Au₄BiPd₄ (space group I4/mmm) | r2SCAN meta-GGA | quadrupole coupling size (Bi): 232 MHz | highest NQR line (Bi): 38.7 MHz
NbSb₂Si₂Ta (space group P4mm) | r2SCAN meta-GGA | quadrupole coupling size (Nb): 46.1 MHz | highest NQR line (Nb): 7.68 MHz | field gradient Vzz (Si): -4.86 ×10²¹ V/m² | field gradient's asymmetry (Si): 0.08
Au₂NiSb₆ (space group P3̄1m) | r²SCAN+rVV10 | quadrupole coupling size (Sb): 97.6 MHz | highest NQR line (Sb): 27.5 MHz
Hg(ClO₄)₂·6H₂O (space group P3̄m1) | r²SCAN+rVV10 | quadrupole coupling size (Cl): 0.380 MHz | highest NQR line (Cl): 0.190 MHz
C₄NbTa₂Ti (space group P2/m) | r2SCAN meta-GGA | quadrupole coupling size (Nb): 8.23 MHz | highest NQR line (Nb): 1.36 MHz
NbPd₁₄Sc (space group P4/mmm) | r2SCAN meta-GGA | quadrupole coupling size (Nb): 19.0 MHz | highest NQR line (Nb): 3.17 MHz
Cu2Au4GaSb (space group R-3m) | r2SCAN meta-GGA | quadrupole coupling size (Ga): 8.18 MHz | highest NQR line (Ga): 4.09 MHz | field gradient Vzz (Sb): 18.8 ×10²¹ V/m² | field gradient's asymmetry (Sb): 0.00 | quadrupole coupling size (Sb): 247 MHz | highest NQR line (Sb): 74.2 MHz
Pd₂RuTi₃ (space group P4/mmm) | r2SCAN meta-GGA | quadrupole coupling size (Pd): 20.6 MHz | highest NQR line (Pd): 6.19 MHz
D019 InSc₃ | r2SCAN meta-GGA | quadrupole coupling size (In): 12.6 MHz | highest NQR line (In): 2.11 MHz
Ga₂Pt₂SrZr (space group P3̄m1) | r2SCAN meta-GGA | quadrupole coupling size (Zr): 12.9 MHz | highest NQR line (Zr): 3.88 MHz | field gradient Vzz (Ga): 14.0 ×10²¹ V/m² | field gradient's asymmetry (Ga): 0.00 | quadrupole coupling size (Ga): 57.7 MHz | highest NQR line (Ga): 28.8 MHz
C₃O₉Rb₂Sr₂ (space group I2₁3) | r2SCAN meta-GGA | quadrupole coupling size (Sr): 43.2 MHz | highest NQR line (Sr): 7.20 MHz | field gradient Vzz (C): 3.02 ×10²¹ V/m² | field gradient's asymmetry (C): 0.05
HfZrPd (space group P4/mmm) | r2SCAN meta-GGA | quadrupole coupling size (Zr): 12.3 MHz | highest NQR line (Zr): 3.68 MHz